First-principles data

| formula | space group | case | functional | remark | result |
|---|---|---|---|---|---|
| amorphous oxide with a metal composition of In:Ga:Zn = 1:1:4 | - | Ga atom (neighbours O at 1.80, 1.80, 1.82 and 1.92 Å; nearest metal Zn at 2.91 Å; 2.46 Å from the defect) at interstitial H (charge +1; as a hydroxyl; nearest metals Ga at 2.5 Å, Zn at 2.5 Å, Zn at 2.5 Å, Zn at 2.6 Å and Zn at 2.9 Å) | LAK ΔSCF on r²SCAN geometries | not checked against measurements; a learned potential made the glass; without the cell's charged background, about 0.2 eV higher per unit of positive charge | core-level Ga 2p binding-energy shift (relative to its element's mean in the defect-free film) 0.10 eV |
| glassy HfO₂ | - | reaction Hf-O + H2O → Hf-OH + H-O of one molecule with one Hf-O bond, at one 2.08 Å bond picked for a low transition state, with the attacked Hf bonded to 6 O, and the leaving O to 3 Hf at angles of 106° and 147° to the bond | rev-vdW-DF2 on r²SCAN+rVV10 geometries | barely checked against measurements; a learned potential made the glass; other bonds change too; probably about 0.2 eV too low, to judge by coupled cluster on molecules; the search is unsure in glasses with a metal; the attacked bond doesn't fully break | transition-state energy (relative to the free gas and the empty glass) -0.50 eV; activation barrier (from the molecule's lowest state beside the bond) 0.59 eV |
| molybdenum | Im3̄m, cubic | solute element Si at the (110)-oriented free surface, unreconstructed, with the step along [1-11], on the vicinal (5 4 -1) surface with terraces 11.5 Å wide, one Si per 8.1 Å of step, relative to Si in place of a top-layer Mo atom in the terrace's middle | r²SCAN+rVV10 on rescaled PBEsol geometries | not checked against measurements | site energy (in place of a step-edge Mo atom) -0.30 eV; site energy (in place of a top-layer Mo atom at the step's foot) 0.89 eV; site energy (attached to the step as an adatom, with the extra Mo atom at the bulk's energy) 0.14 eV; site energy (as an adatom on the terrace, with the extra Mo atom at the bulk's energy) 0.94 eV |
| aqueous conversion of [Ru(C6H4O2)2(H2O)2]⁻ (octahedral, doublet, ligand bound by 4 phenolic O) to [Ru(C6H4O2)(C6H5O2)(OH)(H2O)2]⁻ (octahedral, doublet, ligand bound by 3 phenolic O, protonated at phenolic O) | - | balanced by liquid water; ligand, in any protonation state: catecholate | ωB97M-V/SMD//B3LYP-D4 with no outer waters | not checked against measurements | standard Gibbs energy change at 25 °C 22.9 kJ/mol |
| gaseous InH2Br | - | name: bromodihydridoindium | binary-encounter-Bethe (BEB) theory on Hartree-Fock orbitals with an ωB97M-V threshold | not checked against measurements | total electron-impact ionization cross section at 100 eV 8.46 Å²; total electron-impact ionization cross section at 200 eV 6.61 Å²; total electron-impact ionization cross section at 500 eV 3.91 Å²; total electron-impact ionization cross section at 1000 eV 2.40 Å² |
| Ge-doped rutile TiO₂ (1 Ge replacing Ti in 8 formula units) | - | (001) film at 0% biaxial strain, space group C2/m, the ideal rutile cell's axes a ≤ b, single domain at 0 K and fixed strain | DFT-LDA | the same calculation in r2SCAN+rVV10 missed its lab check; undoped rutile TiO2 comes out much too soft | permittivity between fields of ±1 MV/cm (normal to the film) 141; polarization induced by 1 MV/cm (normal to the film) 12.41 μC/cm²; energy density stored at 1 MV/cm (normal to the film) 5.94 J/cm³ |
| gaseous Hdmamp | - | name: 1-dimethylamino-2-methyl-2-propanol | r²SCAN-D4//ωB97X-D3(BJ) | this method's mean absolute error is over its lab check's limit | vertical ionization energy 8.11 eV |
| gas-phase dissociative electron attachment e⁻ + MoMe(CO)2 → Mo(CO)2 + CH3⁻ | - | - | r²SCAN-D4//ωB97X-D3(BJ) | not checked against measurements; a ground state's spin is unsure | thermochemical threshold energy at 0 K 2.60 eV |
| indium gallium zinc oxide | R3m, rhombohedral | beryllium at the indium position | r²SCAN with HSE06 band edges | this method missed its lab check | lowest stable charge -1 e |
| reaction Rh(C2H4)2(acac)(g) + 5/2 H2(g) → Rh(s) + 2 C2H4(g) + 2 CO(g) + 3 CH4(g) | - | acac: acetylacetonate | r²SCAN+rVV10//rev-vdW-DF2 | this method missed its lab check, putting depositions too far uphill | electronic reaction energy 0.23 eV; reaction free energy with each gas at 1 bar (200 °C) -2.51 eV; reaction free energy with each gas at 1 bar (300 °C) -3.09 eV; reaction free energy with each gas at 1 bar (400 °C) -3.64 eV |
| aqueous oxidation of the Si-H bond of Si(OSiH3)(SiH3)(OH)-H (a cluster model of silicon with oxygen) by peracetic acid | - | 3 further explicit waters, etchant at 1 mol/L, multistep oxidation | ωB97M-V/C-PCM//B3LYP-D4 | this method missed its lab check; the change with temperature is unreliable | log10 of the Eyring rate per bond in s⁻¹ (80 °C, 1 mol/L of etchant) -3.8 |
| intermediate minimum on the potential energy surface for the gas-phase ligand exchange HfCl₄ + Al(CH₃)₃ → Hf(CH₃)Cl₃ + Al(CH₃)₂Cl | - | singlet, with both the old and the new bonds | PBE0-D3(BJ)//ωB97X-D3(BJ) | not checked against measurements | enthalpy at 298 K relative to the separated reactants -75.2 kJ/mol |
| monoclinic zirconium dioxide | P2₁/c, monoclinic | aluminum at the zirconium position, charge -1, no free-carrier scattering, 1e20 defects/cm³ | HSE06 (partly with r²SCAN force constants) + T-matrix and Boltzmann transport | the same calculation in r2SCAN missed its lab check on dopants that give free carriers; the host's anharmonic force constants fit less well than usual | mean phonon-defect scattering rate from the mass change alone (1.5 THz) 0.22 ns⁻¹; mean phonon-defect scattering rate from the mass change alone (2 THz) 0.67 ns⁻¹; mean phonon-defect scattering rate from the mass change alone (3 THz) 3.7 ns⁻¹; mean phonon-defect scattering rate from the mass change alone (4 THz) 12 ns⁻¹; mean phonon-defect scattering rate from the mass change alone (6 THz) 53 ns⁻¹; mean phonon-defect scattering rate from the mass change alone (8 THz) 55 ns⁻¹ |
| SrCd₂Ga₂ | I4/mmm, tetragonal | r2SCAN structure | LAK + Boltzmann transport with a constant mean free path | the same calculation in r2SCAN missed its lab check | ordinary weak-field Hall coefficient at 295 K (negative if electron-like) (field along a) 2.27 ×10⁻¹⁰ m³/C; ordinary weak-field Hall coefficient at 295 K (negative if electron-like) (field along c) 0.990 ×10⁻¹⁰ m³/C; ordinary weak-field Hall coefficient at 295 K (negative if electron-like) (averaged over directions) 1.85 ×10⁻¹⁰ m³/C |
| reaction HBr + Te(GeH₃)(GeH₂OH) → TeH(GeH₃) + GeH₂Br(OH) in aqueous solution | - | undissociated molecules at 1 mol/L in pure water, no explicit solvent | ωB97M-V/SMD//B3LYP-D4 | checked against only a few measurements | Gibbs energy of reaction at 25 °C -29.4 kJ/mol; electronic energy of reaction -20.8 kJ/mol |
| gaseous Zn(vinyl)2⁺ | - | doublet, cation of: divinylzinc | ωB97X-D3(BJ) | - | Hirshfeld charge on the Zn atom 0.64 e; least positive Hirshfeld charge on one vinyl ligand -0.06 e; most positive Hirshfeld charge on one vinyl ligand 0.42 e; Hirshfeld spin population on the Zn atom 0.07; lowest Hirshfeld spin population on one vinyl ligand 0.06; highest Hirshfeld spin population on one vinyl ligand 0.87 |